Computed values

Cu$_{3}$Ni$_{4}$ZrO$_{12}$ (Im$\bar{3}$, no. 204) by r²SCAN+U => formation energy per atom -1.23 eV atom⁻¹
Sr$_{6}$Os$_{2}$ON$_{6}$ (R$\bar{3}$, no. 148) by DFT-r2SCAN => formation energy per atom -1.03 eV atom⁻¹